[GFN1-xTB (tight binding)] InAl3P2As2 [#156]: atomic volume = 22.7 Å3/atom
[DFT (PBE)] Sn8S2Se3Te3 [Pmm2], +2% biaxial strain in the (010) plane: atomic volume = 30.5 Å3/atom